With rev-vdW-DF2, we obtain for MoOCl<sub>4</sub>* → MoOCl<sub>3</sub>* + Cl* on tetragonal MoSi<sub>2</sub>(112), Si-terminated, 3.2 N(CH<sub>3</sub>)<sub>2</sub> nm⁻² precoverage (surface cell area 1.24 nm²) (remark: the barrier may be too high, as the path starts above the reactants' lowest state; the surface itself rearranges) a TS Mo···Cl distance (bond cleavage) of 2.88 angstrom, an absolute value of the transition-state imaginary frequency, frozen slab of 74 cm-1, a q<sub>ads</sub>(TS), net Bader charge of -2.74 e and a change in forward activation energy on including zero-point energy of 0.00 eV.